First-principles data

Q: What does r2SCAN ΔSCF give for an O atom (neighbours Ga at 1.90 Å (which has 4 O), In at 2.23 Å (5 O), In at 2.26 Å (6 O), In at 2.28 Å (6 O); 3.59 Å from the defect) at an O vacancy with one H 4.2 Å away (charge -1; as H on metal; the missing O was bonded to 1 In and 2 Ga; the metals nearest to the vacant site are Zn at 1.7 Å, In at 1.8 Å, In at 2.3 Å, In at 2.4 Å and Ga at 3.5 Å) in amorphous In-Ga-Zn oxide (In:Ga:Zn = 4:1:1) (remark: not checked against measurements; a learned potential made the glass; metals trap two of the electrons, and in HSE06 such forms are almost never as stable as charge +1; without the cell's charged background, about 0.2 eV higher per unit of positive charge)?
A: The O 1s binding energy relative to the average for oxygen in the defect-free film is -0.25 eV.

Task: estimate the HSE06 ΔSCF on r2SCAN geometries result for an O atom (neighbours Ga at 2.01 Å (which has 4 O), Zn at 2.07 Å (4 O), In at 2.18 Å (4 O), In at 2.25 Å (6 O); 1.93 Å from the defect) at an O vacancy with one H 4.2 Å away (charge -1; as H on metal; the missing O was bonded to 2 In and 2 Ga; the metals nearest to the vacant site are In at 1.6 Å, Zn at 1.8 Å, Ga at 1.9 Å, Ga at 3.1 Å and Ga at 3.6 Å) in amorphous 2:3:1 indium-gallium-zinc oxide (remark: not checked against measurements; a learned potential made the glass; it may ionize in a larger cell; metals trap two of the electrons, and in HSE06 such forms are almost never as stable as charge +1; without the cell's charged background, about 0.2 eV higher per unit of positive charge).
Answer: O 1s binding energy relative to the average for oxygen in the defect-free film -1.12 eV

Q: What does PBEsol ΔSCF on HSE06 geometries give for an O atom (bonded to 2 Al at 1.75 to 1.76 Å and 1 Hf at 2.11 Å; 2.4 Å from the defect's centre; 0.9 Å into the amorphous Al2O3 from the interface) at interstitial H (charge -1; 0.2 Å into the amorphous HfO2 from the interface) in a stack of amorphous HfO₂ film on amorphous Al₂O₃ (remark: atoms' shifts narrowly missed their lab check; one small model of the interface; includes a wider rearrangement of the stack)?
A: The change in the same atom's O 1s binding energy on introducing the defect is -0.49 eV, the O 1s core-level shift in the initial-state approximation, with respect to the same atom in the absence of the defect is -0.50 eV and the O 1s chemical shift due to final-state effects, relative to the same atom in the defect-free system is 0.01 eV.

Q: What does PBEsol ΔSCF on r2SCAN+rVV10 geometries give for an O atom (in O4Ru; bonded to Ru, and to Ge of the surface; one of 2 alike) of reacted RuO4 (inserted into a surface bond) on chlorine-passivated Ge(100)-2×1 surface with a single Cl on every dimer atom (adsorbate coverage of 0.78 per nm²) (remark: not checked against measurements; other products may be lower; less sure, as electrons probably drifted into a level that the hole pulls down)?
A: The O 1s binding energy shift relative to O bonded to Ru in gas-phase RuO₄ is -3.30 eV.

Task: estimate the PBEsol ΔSCF on HSE06 geometries result for an O atom (bonded to 1 Si at 1.66 Å and 1 Al at 1.70 Å with an angle of 148°; 3.3 Å from the defect's centre; 1.2 Å into the amorphous Al2SiO5 from the interface at the N face (000-1) of GaN) at an N dangling bond (backed by three Ga) with O in place of the N (charge 0; 1.2 Å into the GaN from the interface at the N face (000-1) of GaN) in a stack of Al2SiO5 on GaN(0001) (remark: atoms' shifts narrowly missed their lab check; one small model of the interface).
Answer: ΔBE(O 1s) vs. the interior mean of defect-free amorphous Al₂SiO₅ -0.88 eV, O 1s binding energy shift due to initial-state effects, relative to the line averaged over the interior of the amorphous Al₂SiO₅ before the defect is introduced -0.48 eV and ΔBE(O 1s), final-state component, w.r.t. avg. BE inside defect-free a-Al₂SiO₅ -0.40 eV

Q: What does HSE06 ΔSCF give for an O atom (bonded to 2 Zr at 2.08 to 2.41 Å and 2 Hf at 2.16 to 2.30 Å; 2.3 Å from the defect's centre; 5.2 Å into the orthorhombic Hf0.5Zr0.5O2 from the interface) at an O vacancy (charge +2; 4.5 Å into the orthorhombic Hf0.5Zr0.5O2 from the interface) in a stack of orthorhombic Hf0.5Zr0.5O2(100) on amorphous SiO2 (remark: atoms' shifts narrowly missed their lab check; one small model of the interface; the alloy is an ordered stand-in; includes a wider rearrangement of the stack)?
A: The change in the same atom's O 1s binding energy on introducing the defect is 0.48 eV.

Q: What does r2SCAN ΔSCF give for an O atom (neighbours Zn at 1.95 Å (which has 4 O), Zn at 2.04 Å (3 O), Zn at 2.05 Å (4 O), In at 2.14 Å (5 O); 2.53 Å from the defect) at an O vacancy holding one H (charge +1; as H on metal; the missing O was bonded to 1 In and 3 Zn; nearest metals Zn at 1.8 Å, Zn at 1.8 Å, Zn at 2.0 Å, In at 2.4 Å and Ga at 3.6 Å) in amorphous 1:1:4 indium-gallium-zinc oxide (remark: not checked against measurements; a learned potential made the glass; without the cell's charged background, about 0.2 eV higher per unit of positive charge)?
A: The O 1s binding energy relative to the average for oxygen in the defect-free film is 0.29 eV.

Q: What does PBEsol ΔSCF on HSE06 geometries give for an added O atom (bonded to 1 O at 1.46 Å and 3 Al at 2.05 to 2.12 Å; 2.9 Å into the amorphous Al2O3 from the interface) at interstitial O (charge 0; 2.9 Å into the amorphous Al2O3 from the interface) in a stack of amorphous Al2O3 on amorphous InGa3Zn2O8 (remark: atoms' shifts narrowly missed their lab check; one small model of the interface; includes a wider rearrangement of the stack; a final state kept from drawing electrons into an empty level)?
A: The ΔBE(O 1s) vs. the interior mean of defect-free amorphous Al₂O₃ is 1.41 eV, the O 1s binding energy shift due to initial-state effects, relative to the line averaged over the interior of the amorphous Al₂O₃ before the defect is introduced is 1.88 eV and the ΔBE(O 1s), final-state component, w.r.t. avg. BE inside defect-free a-Al₂O₃ is -0.47 eV.

Q: What does PBEsol ΔSCF on HSE06 geometries give for an O atom (bonded to 1 Si at 1.55 Å; 0.0 Å from the defect's centre; 0.8 Å into the amorphous SiO2 from the interface) at an O dangling bond (backed by one Si) (charge -1; 0.8 Å into the amorphous SiO2 from the interface) in a stack of model 2 of the SiO₂/Si(111) interface (remark: atoms' shifts narrowly missed their lab check; one small model of the interface)?
A: The change in the same atom's O 1s binding energy on introducing the defect is -4.03 eV, the O 1s core-level shift in the initial-state approximation, with respect to the same atom in the absence of the defect is -2.77 eV and the O 1s chemical shift due to final-state effects, relative to the same atom in the defect-free system is -1.26 eV.

Task: estimate the PBEsol ΔSCF on r2SCAN geometries result for a complex of Ba at the Hf position and Sn at the Hf position in monoclinic hafnium(IV) oxide in P2₁/c (charge -2, atom: O with 1 Sn at 1.95 Å, 1 Hf at 2.02 Å and 1 Ba at 2.39 Å, 1.9 Å from the defect) (remark: such values missed their lab check).
Answer: O 1s XPS chemical shift vs. the equivalent site in the defect-free crystal -0.78 eV and O 1s XPS chemical shift vs. the mean of all oxygen sites in the defect-free crystal -1.02 eV

Task: estimate the r2SCAN ΔSCF result for an O atom (neighbours Ga at 1.91 Å (which has 5 O), Ga at 1.93 Å (5 O), In at 2.31 Å (5 O), In at 2.50 Å (6 O); 2.71 Å from the defect) at interstitial H (charge -1; as H on metal; nearest metals In at 1.8 Å, In at 2.1 Å, Ga at 2.7 Å, In at 3.2 Å and Ga at 3.4 Å) in amorphous In-Ga oxide (In:Ga = 1:1) (remark: not checked against measurements; a learned potential made the glass; usually not the lowest form at this charge; includes a lasting rearrangement of the glass; without the cell's charged background, about 0.2 eV higher per unit of positive charge).
Answer: O 1s binding energy relative to the average for oxygen in the defect-free film -0.06 eV

Task: estimate the r2SCAN ΔSCF result for an O atom (neighbours Zn at 2.06 Å (which has 5 O), In at 2.07 Å (5 O), In at 2.13 Å (5 O), In at 2.52 Å (4 O); 3.06 Å from the defect) at an O vacancy holding one H (charge -1; as H on metal; the missing O was bonded to 4 In; nearest metals In at 1.9 Å, In at 2.0 Å, In at 2.3 Å, In at 2.9 Å and Zn at 3.7 Å) in amorphous indium zinc oxide with an atomic In:Zn ratio of 5:1 (remark: not checked against measurements; a learned potential made the glass; it may ionize in a larger cell; metals trap two of the electrons, and in HSE06 such forms are almost never as stable as charge +1; without the cell's charged background, about 0.2 eV higher per unit of positive charge).
Answer: O 1s binding energy relative to the average for oxygen in the defect-free film -0.37 eV

Q: What does r2SCAN ΔSCF give for an O atom (neighbours Ga at 1.82 Å (which has 4 O), Zn at 1.93 Å (4 O), Ga at 1.93 Å (4 O); 2.91 Å from the defect) at an O vacancy (charge 0; the missing O was bonded to 2 In and 1 Ga; nearest metals Ga at 1.5 Å, In at 1.7 Å, In at 2.2 Å, Ga at 3.3 Å and Ga at 3.5 Å) in amorphous 1:1:2 indium-gallium-zinc oxide (remark: not checked against measurements; a learned potential made the glass)?
A: The O 1s binding energy relative to the average for oxygen in the defect-free film is 0.19 eV.

Task: estimate the HSE06 ΔSCF on r2SCAN geometries result for an O atom (neighbours Ga at 1.86 Å (which has 4 O), Ga at 1.91 Å (4 O), Ga at 2.03 Å (4 O); 1.69 Å from the defect) at an O vacancy (charge +2; the missing O was bonded to 3 Ga; nearest metals Ga at 2.2 Å, Ga at 2.3 Å, Ga at 2.3 Å, Ga at 3.4 Å and In at 3.4 Å) in amorphous indium gallium oxide with an atomic In:Ga ratio of 1:5 (remark: not checked against measurements; a learned potential made the glass; without the cell's charged background, about 0.2 eV higher per unit of positive charge).
Answer: O 1s binding energy relative to the average for oxygen in the defect-free film 0.83 eV

Task: estimate the HSE06 ΔSCF result for an O atom (bonded to 2 Zn at 2.06 to 2.20 Å, 1 In at 2.14 Å and 1 Hf at 2.16 Å; 3.1 Å from the defect's centre; 1.0 Å into the amorphous InGaZn4O7 from the interface) at an O vacancy (charge +2; 0.6 Å into the amorphous InGaZn4O7 from the interface) in a stack of amorphous HfO₂ film on amorphous InGaZn₄O₇ (remark: atoms' shifts narrowly missed their lab check; one small model of the interface; includes a wider rearrangement of the stack).
Answer: change in the same atom's O 1s binding energy on introducing the defect 0.62 eV

Task: estimate the HSE06 ΔSCF on r2SCAN geometries result for an O atom (neighbours Zn at 1.92 Å (which has 4 O), Zn at 1.92 Å (4 O), Zn at 2.01 Å (4 O), Zn at 2.20 Å (4 O)) in amorphous In-Zn oxide (In:Zn = 1:2) (defect-free, quenched sample 3) (remark: not checked against measurements; a learned potential made the glass).
Answer: O 1s binding energy relative to the average for oxygen in the defect-free film 0.27 eV

Q: What does r2SCAN ΔSCF on HSE06 geometries give for an O atom (bonded to 4 Hf at 2.21 to 2.32 Å; 2.9 Å from the defect's centre; 3.2 Å into the amorphous HfO2 from the interface) at an O vacancy (charge +2; 0.4 Å into the amorphous HfO2 from the interface) in a stack of amorphous HfO₂ film on amorphous In₃GaZn₂O₈ (remark: atoms' shifts narrowly missed their lab check; one small model of the interface; includes a wider rearrangement of the stack; atoms move off their sites)?
A: The change in the same atom's O 1s binding energy on introducing the defect is 0.29 eV.

Q: What does PBEsol ΔSCF on r2SCAN geometries give for a complex of B at the Mg position and Ga at the Mg position in magnesium monoxide (charge 0, atom: O with 1 B at 1.38 Å and 3 Mg at 2.02 to 2.25 Å, 1.4 Å from the defect) (remark: such values missed their lab check)?
A: The O 1s core-level shift relative to the perfect crystal is 0.98 eV.

Q: What does LAK ΔSCF on r2SCAN geometries give for the O atom (of those within 4 Å) whose 1s level changes most at interstitial H (charge -1) in amorphous indium zinc oxide with an atomic In:Zn ratio of 2:1 (remark: not checked against measurements; a learned potential made the glass; without the cell's charged background, about 0.2 eV higher per unit of positive charge; some sites may ionize in a larger cell; some sites aren't minima in HSE06; some sites include a lasting rearrangement of the glass; most sites probably have a lower form)?
A: The site-averaged O 1s CLS (33 sites, site BE minus mean O BE in the defect-free film) is -0.33 eV, the O 1s core-level shift (CLS) from the mean O 1s BE of the defect-free film, minimum across 33 sites is -1.11 eV, the highest of 33 site-resolved oxygen 1s binding-energy shifts, with the oxygen mean in the defect-free film taken as zero is 0.41 eV, the average O 1s BE shift for the 4 sites with 2 In and 1 Zn nearest neighbors (vs. the O mean in the defect-free film) is -0.52 eV, the average O 1s BE shift for the 4 sites with 2 In and 2 Zn nearest neighbors (vs. the O mean in the defect-free film) is -0.20 eV and the average O 1s binding energy shift of the 6 O atoms coordinated by 3 In, with respect to the O average in the defect-free film is -0.63 eV.

Task: estimate the r2SCAN ΔSCF result for a complex of Al at the Y position and an O monovacancy in cubic yttrium sesquioxide (charge +2, on the Y site with 6 O at 2.25 to 2.33 Å, atom: O with 1 Al at 1.85 Å and 3 Y at 2.30 to 2.62 Å, 1.9 Å from the defect) (remark: such values missed their lab check).
Answer: O 1s core-level shift relative to the perfect crystal 1.13 eV, O 1s initial-state CLS vs. defect-free bulk 1.06 eV and final-state relaxation contribution to the O 1s BE shift from the perfect-lattice value 0.07 eV

Task: estimate the LAK ΔSCF on r2SCAN geometries result for an O atom (neighbours Zn at 1.91 Å (which has 5 O), Zn at 1.93 Å (5 O), Zn at 1.95 Å (5 O), Ga at 2.08 Å (5 O); 3.65 Å from the defect) at an O vacancy holding one H (charge +1; as H on metal; the missing O was bonded to 2 In and 2 Zn; nearest metals Zn at 2.0 Å, In at 2.1 Å, In at 2.1 Å, Ga at 3.7 Å and Ga at 3.7 Å) in amorphous 5:1:6 indium-gallium-zinc oxide (remark: not checked against measurements; a learned potential made the glass; includes a lasting rearrangement of the glass; without the cell's charged background, about 0.2 eV higher per unit of positive charge).
Answer: O 1s binding energy relative to the average for oxygen in the defect-free film -0.40 eV

Task: estimate the r2SCAN ΔSCF result for O on S's site next to Se on S's site in 2H-MoS2 in P63/mmc (2H polytype, at the measured lattice, charge 0, atom: O with 3 Mo at 2.06 to 2.07 Å, part of the defect) (remark: such values missed their lab check).
Answer: O 1s BE shift referenced to the oxygen-on-sulfur defect with charge 0 0.01 eV, initial-state contribution to the O 1s core-level shift relative to substitutional O on the S site in charge state 0 0.00 eV and final-state contribution to the O 1s core-level shift relative to O on the S site in charge state 0 0.01 eV

Task: estimate the r2SCAN ΔSCF result for an O atom (of a hydroxyl; neighbours Ga at 1.89 Å (which has 4 O), Zn at 2.10 Å (3 O), Zn at 2.44 Å (5 O); H at 0.995 Å; 1.0 Å from the defect) at an O vacancy holding two H (charge +2; as one H on metal and a hydroxyl; the missing O was bonded to 4 Zn; nearest metals Zn at 1.9 Å, Zn at 2.0 Å, Zn at 2.4 Å, Zn at 2.7 Å and Zn at 3.5 Å) in amorphous gallium zinc oxide with an atomic Ga:Zn ratio of 1:5 (remark: a learned potential made the glass; without the cell's charged background, about 0.2 eV higher per unit of positive charge).
Answer: O 1s binding energy relative to the average for oxygen in the defect-free film 1.55 eV

Q: What does RPBE ΔSCF on r2SCAN+rVV10 geometries give for an O atom (in CO; bonded to C, and to 2 W of the surface) of reacted COS (split into CO (on W) and S (on W)) on bare W(110) (coverage 0.88 per nm²) (remark: not checked against measurements; other products may be lower)?
A: The BE(O 1s) + Φ(adsorbate-free surface) − BE(O 1s, O bonded to C in COS gas) is -3.87 eV.

Task: estimate the PBEsol ΔSCF on r2SCAN+rVV10 geometries result for an O atom (bonded to O, and to Ga and In of the surface) of intact adsorbed O2 on clean (110) surface of In₀.₅Ga₀.₅As (adsorbate coverage of 0.69 per nm²) (remark: not checked against measurements; the alloy is an ordered stand-in; a bond of the surface opens; less sure, as electrons probably drifted into a level that the hole pulls down).
Answer: O 1s BE shift from O with 2 bonded H neighbors in H₂O vapor -3.60 eV

Task: estimate the LAK ΔSCF on r2SCAN geometries result for an O atom (neighbours Ga at 1.84 Å (which has 4 O), Ga at 1.95 Å (5 O), Ga at 2.06 Å (5 O); 3.13 Å from the defect) at an O vacancy (charge 0; the missing O was bonded to 1 In, 1 Ga and 1 Zn; nearest metals Ga at 1.5 Å, In at 1.6 Å, Zn at 2.2 Å, Ga at 3.3 Å and Ga at 3.6 Å) in amorphous 1:4:1 indium-gallium-zinc oxide (remark: not checked against measurements; a learned potential made the glass).
Answer: O 1s binding energy relative to the average for oxygen in the defect-free film 0.21 eV

Q: What does r2SCAN ΔSCF give for an O atom (neighbours Zn at 2.04 Å (which has 4 O), Zn at 2.05 Å (3 O), In at 2.06 Å (6 O), In at 2.13 Å (6 O); 3.56 Å from the defect) at an O vacancy holding one H (charge -1; as H on metal; the missing O was bonded to 1 In, 1 Ga and 1 Zn; nearest metals In at 1.9 Å, Ga at 2.0 Å, Zn at 2.4 Å, In at 2.5 Å and Ga at 3.0 Å) in amorphous 3:2:1 indium-gallium-zinc oxide (remark: not checked against measurements; a learned potential made the glass; it may ionize in a larger cell; metals trap two of the electrons, and in HSE06 such forms are almost never as stable as charge +1; includes a lasting rearrangement of the glass; without the cell's charged background, about 0.2 eV higher per unit of positive charge)?
A: The O 1s binding energy relative to the average for oxygen in the defect-free film is -0.15 eV.

Q: What does LAK ΔSCF on r2SCAN geometries give for an O atom (neighbours Ga at 1.83 Å (which has 4 O), Zn at 1.87 Å (3 O), Ga at 1.87 Å (5 O); 2.49 Å from the defect) at interstitial H (charge -1; as H on metal; nearest metals Ga at 1.6 Å, Zn at 1.9 Å, Ga at 3.0 Å, Ga at 3.3 Å and Ga at 3.6 Å) in amorphous gallium zinc oxide with an atomic Ga:Zn ratio of 2:1 (remark: not checked against measurements; a learned potential made the glass; usually not the lowest form at this charge; includes a lasting rearrangement of the glass; without the cell's charged background, about 0.2 eV higher per unit of positive charge)?
A: The O 1s binding energy relative to the average for oxygen in the defect-free film is -0.39 eV.

Task: estimate the PBEsol ΔSCF on HSE06 geometries result for an O atom (bonded to 1 S at 1.61 Å and 2 Ga at 1.96 to 2.05 Å; bonded to the added S; 2.5 Å into the amorphous InGaZnO4 from the interface) at an O vacancy with added S (charge +6; 2.3 Å into the amorphous InGaZnO4 from the interface) in a stack of amorphous Al₂O₃ film on amorphous InGaZnO₄ (remark: atoms' shifts narrowly missed their lab check; one small model of the interface; includes a wider rearrangement of the stack; an unsure alignment; atoms move off their sites; the passivant doesn't stay bonded at the defect).
Answer: change in the same atom's O 1s binding energy on introducing the defect 2.75 eV, O 1s core-level shift in the initial-state approximation, with respect to the same atom in the absence of the defect 2.84 eV and O 1s chemical shift due to final-state effects, relative to the same atom in the defect-free system -0.09 eV

Q: What does PBEsol ΔSCF on r2SCAN geometries give for a complex of Ge at the La position and H in an interstitial position in hexagonal lanthanum sesquioxide (charge +2, atom: O with 5 La at 2.40 to 2.81 Å, 3.6 Å from the defect) (remark: such values missed their lab check)?
A: The O 1s XPS chemical shift vs. the equivalent site in the defect-free crystal is -0.07 eV and the O 1s XPS chemical shift vs. the mean of all oxygen sites in the defect-free crystal is -0.33 eV.

Task: estimate the LAK ΔSCF on r2SCAN geometries result for an O atom (bonded to 3 Hf at 1.97 to 2.78 Å; 3.0 Å from the defect's centre; 4.5 Å into the monoclinic HfO2(010) from the electrode's outer plane) at interstitial O (4.1 Å into the monoclinic HfO2(010) from the electrode's outer plane) in a stack of TiN(001)/m-HfO₂(010)/TiN(001) stack (remark: atoms' shifts narrowly missed their lab check; one small model of the interface; the stack has a lower, rebuilt form; includes a wider rearrangement of the stack; atoms move off their sites; the shift's zero is unsure by a few tenths of an eV).
Answer: O 1s core-level shift relative to the mean binding energy 3 to 5.5 Å from the metal in defect-free monoclinic HfO₂(010) -0.63 eV

Q: What does r2SCAN ΔSCF give for an O atom (neighbours Zn at 1.87 Å (which has 4 O), Ga at 1.90 Å (3 O), In at 2.04 Å (5 O); 3.27 Å from the defect) at an O vacancy (charge 0; the missing O was bonded to 2 Ga and 1 Zn; nearest metals Zn at 1.6 Å, Ga at 1.7 Å, Ga at 2.3 Å, Ga at 2.8 Å and Zn at 3.7 Å) in amorphous 1:2:1 indium-gallium-zinc oxide (remark: not checked against measurements; a learned potential made the glass)?
A: The O 1s binding energy relative to the average for oxygen in the defect-free film is -0.23 eV.